HfGe in Immm
functional: r2SCAN
formation energy of the most stable exchange antisite pair: 4.20 eV

B20 GeRu in P2_13
functional: r2SCAN
formation energy of the most stable exchange antisite pair: 2.65 eV

Ge2LaMn2 in I4/mmm, elements: metals
functional: r2SCAN
formation energy of the most stable exchange antisite pair: 2.48 eV

PoSiZr in P4/nmm
functional: r2SCAN
formation energy of the most stable exchange antisite pair: 2.75 eV

Dy4RuTe in Pnma
functional: r2SCAN
formation energy of the most stable exchange antisite pair: 1.83 eV

Fe2VSe3 in Cmcm, elements: metals
functional: r2SCAN
formation energy of the most stable exchange antisite pair: 0.08 eV

Al6Cu3Fe in P3m1
functional: r2SCAN
formation energy of the most stable exchange antisite pair: -0.34 eV

In2LaPd in Cmcm, elements: metals
functional: LDA
formation energy of the most stable exchange antisite pair: 0.68 eV

Co3Mn5 in Im-3m, elements: metals
functional: r2SCAN
formation energy of the most stable exchange antisite pair: -0.28 eV

chalcopyrite copper aluminum telluride
functional: r2SCAN
formation energy of the most stable exchange antisite pair: 0.98 eV

ScMg3Zn4 in P4/mmm
functional: r2SCAN
formation energy of the most stable exchange antisite pair: 0.25 eV

Er4Sb3 in I-43d
functional: r2SCAN+rVV10
formation energy of the most stable exchange antisite pair: 4.98 eV

AsCaFeO5 in P-1, elements: metals
functional: r2SCAN+U
formation energy of the most stable exchange antisite pair: 1.92 eV

AgAsSe2 in R-3m
functional: r2SCAN
formation energy of the most stable exchange antisite pair: -0.16 eV

AlLiMg14O16 in P4/mmm, elements: metals
functional: r2SCAN
formation energy of the most stable exchange antisite pair: 0.38 eV

Te5Y2 in P4/nmm, elements: metals
functional: r2SCAN
formation energy of the most stable exchange antisite pair: 2.19 eV

Ca3Mg7Sn4 in C2/m
functional: r2SCAN
formation energy of the most stable exchange antisite pair: 1.19 eV

La2O5Ti in Pnma
functional: r2SCAN
formation energy of the most stable exchange antisite pair: 3.15 eV

Ni13Pd2 in P-1
functional: r2SCAN
formation energy of the most stable exchange antisite pair: 0.01 eV

AlMn5 in Cmmm
functional: r2SCAN
formation energy of the most stable exchange antisite pair: 0.34 eV

Y5CuTe4 in I4/m
functional: r2SCAN+rVV10
formation energy of the most stable exchange antisite pair: -0.27 eV

As4SiTe8 in F-43m
functional: r2SCAN+rVV10
formation energy of the most stable exchange antisite pair: 0.66 eV

OsSbTe in P2_1/c
functional: r2SCAN+rVV10
formation energy of the most stable exchange antisite pair: 0.06 eV

Ir3Ge2 in Cmcm
functional: r2SCAN
formation energy of the most stable exchange antisite pair: 2.99 eV